amorphous SiO$_2$ with 4.1×10¹⁴ OH/cm², reaction OH* + BuPO3H2 → O2P(OH)Bu* + H2O (BuPO3H2 = butylphosphonic acid), in-plane cell area 1.45 nm² by r2SCAN+rVV10 (remark: this method missed its lab check on barriers; one patch of a glass that a learned potential made; the slab has a lower form) → activation barrier (from the adsorbed state) 0.97 eV, transition-state energy (relative to the separated reactants) -0.66 eV
otherwise adsorbate-free Si$_{0.5}$Ge$_{0.5}$(001) 2×1 surface, epitaxially strained to Si (−2.0%), reaction PH* → P* + H* (decomposition of an adsorbed fragment; the group's H moves to a surface Ge atom that is bonded to its site) bridging neighbouring atoms of two dimers in one row (Si and Si), in-plane supercell area 2.36 nm² by HSE06-D3(BJ)//r2SCAN+rVV10 (remark: r2SCAN+rVV10 missed its lab check on barriers; one random arrangement of the alloy; the reference surface relaxed to a lower form) → activation barrier 1.36 eV, reverse barrier 0.88 eV
amorphous HfO$_2$ slab terminated by 6.7 F per nm², reaction aniline → NHPh* + H* (by N-H scission), in-plane cell area 1.19 nm² by optB88-vdW//r2SCAN+rVV10 (remark: r2SCAN+rVV10 missed its lab check on barriers; includes a rearrangement of the surface; one patch of a glass that a learned potential made; the slab has a lower form) → activation barrier (from the adsorbed state) 1.27 eV
otherwise H-covered Si(110), reaction B(CH3)3(g) → B(CH3)2* + CH3* (dissociative adsorption) at two bonded surface atoms (bare Si and bare Si), 1.25 nm² cell by RPBE//r2SCAN+rVV10 (remark: r2SCAN+rVV10 missed its lab check on barriers) → activation barrier (from the adsorbed state) 0.58 eV, transition-state energy (relative to the separated reactants) 0.80 eV, reverse barrier 1.73 eV, overall barrier (largest rise from any state to a later one) 0.80 eV